Formula & Space group & Case & Functional & Result \\
\hline
LaSm$_2$Th$_4$N$_7$ & No. 166 & - & r²SCAN & polarization contrast in reflectance at 633 nm 16 points; color coordinate difference a* − b* 51 \\
RbBa$_3$O$_2$ & No. 63 & - & r²SCAN & polarization contrast in reflectance at 633 nm 37 points; ⟨ε$_2$^inter⟩ (λ = 800–2500 nm) 5.8; average C$_{abs}$/V of a small sphere in water (λ = 700–1350 nm) 51.6 μm² per μm³; average C$_{abs}$/V of a small sphere in water (λ = 400–700 nm) 8.9 μm² per μm³ \\
Ga$_2$TaO$_3$ & No. 162 & - & r2SCAN+rVV10 & polarization contrast in reflectance at 633 nm 74 points \\
HfAl3C3 & P63/mmc & - & r²SCAN & polarization contrast in reflectance at 633 nm 31 points; ⟨ε$_2$^inter⟩ (λ = 800–2500 nm) 0.1; average C$_{abs}$/V of a small sphere in water (λ = 700–1350 nm) 20.3 μm² per μm³; average C$_{abs}$/V of a small sphere in water (λ = 400–700 nm) 7.1 μm² per μm³ \\
Sr$_6$CaBi$_2$F$_{10}$ & No. 139 & - & r²SCAN & polarization contrast in reflectance at 633 nm 73 points; ⟨ε$_2$^inter⟩ (λ = 800–2500 nm) 0.1; average C$_{abs}$/V of a small sphere in water (λ = 700–1350 nm) 43.1 μm² per μm³; average C$_{abs}$/V of a small sphere in water (λ = 400–700 nm) 4.6 μm² per μm³ \\
Ca$_2$YC$_6$ & No. 12 & - & r²SCAN & polarization contrast in reflectance at 633 nm 38 points; ⟨ε$_2$^inter⟩ (λ = 800–2500 nm) 4.0; average C$_{abs}$/V of a small sphere in water (λ = 700–1350 nm) 38.9 μm² per μm³; average C$_{abs}$/V of a small sphere in water (λ = 400–700 nm) 7.6 μm² per μm³ \\
BaLa$_4$O$_6$ & No. 12 & - & r²SCAN & polarization contrast in reflectance at 633 nm 40 points; ⟨ε$_2$^inter⟩ (λ = 800–2500 nm) 7.9; average C$_{abs}$/V of a small sphere in water (λ = 700–1350 nm) 25.6 μm² per μm³; average C$_{abs}$/V of a small sphere in water (λ = 400–700 nm) 13.2 μm² per μm³ \\
spinel LiTi$_2$O$_4$ & - & - & r²SCAN & polarization contrast in reflectance at 633 nm 0 points; ⟨ε$_2$^inter⟩ (λ = 800–2500 nm) 5.8; average C$_{abs}$/V of a small sphere in water (λ = 700–1350 nm) 21.5 μm² per μm³; average C$_{abs}$/V of a small sphere in water (λ = 400–700 nm) 0.8 μm² per μm³ \\
ordered K$_{0.5}$Na$_{0.5}$Au$_2$ & No. 216 & - & r²SCAN & polarization contrast in reflectance at 633 nm 0 points \\
CsCu$_3$S$_3$ & No. 223 & - & r²SCAN & polarization contrast in reflectance at 633 nm 0 points; ⟨ε$_2$^inter⟩ (λ = 800–2500 nm) 14.0; average C$_{abs}$/V of a small sphere in water (λ = 700–1350 nm) 29.1 μm² per μm³; average C$_{abs}$/V of a small sphere in water (λ = 400–700 nm) 10.3 μm² per μm³ \\
Rb$_3$C$_6$F$_2$ & No. 164 & - & r²SCAN & polarization contrast in reflectance at 633 nm 78 points; ⟨ε$_2$^inter⟩ (λ = 800–2500 nm) 0.3; average C$_{abs}$/V of a small sphere in water (λ = 700–1350 nm) 43.6 μm² per μm³; average C$_{abs}$/V of a small sphere in water (λ = 400–700 nm) 8.8 μm² per μm³ \\
anti-ThCr2Si2-type La$_2$BiO$_2$ & - & - & r²SCAN & polarization contrast in reflectance at 633 nm 24 points; ⟨ε$_2$^inter⟩ (λ = 800–2500 nm) 0.3; average C$_{abs}$/V of a small sphere in water (λ = 700–1350 nm) 28.1 μm² per μm³; average C$_{abs}$/V of a small sphere in water (λ = 400–700 nm) 6.2 μm² per μm³ \\
half-Heusler MgCuSn & - & - & r²SCAN & polarization contrast in reflectance at 633 nm 0 points; ⟨ε$_2$^inter⟩ (λ = 800–2500 nm) 12.1; average C$_{abs}$/V of a small sphere in water (λ = 700–1350 nm) 4.0 μm² per μm³; average C$_{abs}$/V of a small sphere in water (λ = 400–700 nm) 18.3 μm² per μm³ \\
Ba$_7$Bi$_8$O$_{24}$ & No. 115 & - & r²SCAN & polarization contrast in reflectance at 633 nm 1 points; ⟨ε$_2$^inter⟩ (λ = 800–2500 nm) 1.0; average C$_{abs}$/V of a small sphere in water (λ = 700–1350 nm) 35.5 μm² per μm³; average C$_{abs}$/V of a small sphere in water (λ = 400–700 nm) 8.6 μm² per μm³ \\
La$_2$ZnO$_2$ & No. 139 & - & r²SCAN & polarization contrast in reflectance at 633 nm 4 points; ⟨ε$_2$^inter⟩ (λ = 800–2500 nm) 6.0; average C$_{abs}$/V of a small sphere in water (λ = 700–1350 nm) 20.8 μm² per μm³; average C$_{abs}$/V of a small sphere in water (λ = 400–700 nm) 20.9 μm² per μm³ \\
Na$_2$Nd$_2$TbTe$_2$Se$_3$ & No. 160 & wavelength: 633, thickness: 10 & r²SCAN & polarization contrast in reflectance at 633 nm 26 points \\
CaLaCu$_2$O$_4$ & No. 139 & - & r²SCAN & polarization contrast in reflectance at 633 nm 16 points; ⟨ε$_2$^inter⟩ (λ = 800–2500 nm) 0.0; average C$_{abs}$/V of a small sphere in water (λ = 700–1350 nm) 26.7 μm² per μm³; average C$_{abs}$/V of a small sphere in water (λ = 400–700 nm) 10.1 μm² per μm³ \\
K$_{12}$WO$_6$ & No. 148 & - & r²SCAN & polarization contrast in reflectance at 633 nm 10 points; ⟨ε$_2$^inter⟩ (λ = 800–2500 nm) 6.9; average C$_{abs}$/V of a small sphere in water (λ = 700–1350 nm) 45.3 μm² per μm³; average C$_{abs}$/V of a small sphere in water (λ = 400–700 nm) 13.4 μm² per μm³ \\
Y$_2$BiO$_2$ & No. 139 & - & r²SCAN & polarization contrast in reflectance at 633 nm 64 points; ⟨ε$_2$^inter⟩ (λ = 800–2500 nm) 1.4; average C$_{abs}$/V of a small sphere in water (λ = 700–1350 nm) 2.9 μm² per μm³; average C$_{abs}$/V of a small sphere in water (λ = 400–700 nm) 27.2 μm² per μm³ \\
CaY$_3$O$_2$N$_2$ & No. 139 & - & r²SCAN & polarization contrast in reflectance at 633 nm 1 points; ⟨ε$_2$^inter⟩ (λ = 800–2500 nm) 2.2; average C$_{abs}$/V of a small sphere in water (λ = 700–1350 nm) 43.7 μm² per μm³; average C$_{abs}$/V of a small sphere in water (λ = 400–700 nm) 5.4 μm² per μm³ \\
Ca$_9$Pd & No. 164 & - & r²SCAN & polarization contrast in reflectance at 633 nm 2 points; ⟨ε$_2$^inter⟩ (λ = 800–2500 nm) 31.7; average C$_{abs}$/V of a small sphere in water (λ = 700–1350 nm) 7.3 μm² per μm³; average C$_{abs}$/V of a small sphere in water (λ = 400–700 nm) 64.6 μm² per μm³ \\
AlSi$_7$C$_8$ & No. 216 & - & r²SCAN & polarization contrast in reflectance at 633 nm 0 points; ⟨ε$_2$^inter⟩ (λ = 800–2500 nm) 5.6; average C$_{abs}$/V of a small sphere in water (λ = 700–1350 nm) 21.4 μm² per μm³; average C$_{abs}$/V of a small sphere in water (λ = 400–700 nm) 1.5 μm² per μm³ \\
Ag8BrCl & P4/nmm & - & r²SCAN & polarization contrast in reflectance at 633 nm 13 points \\
Y$_6$Bi$_2$O$_7$ & No. 115 & - & r²SCAN & polarization contrast in reflectance at 633 nm 52 points; color coordinate difference a* − b* 36 \\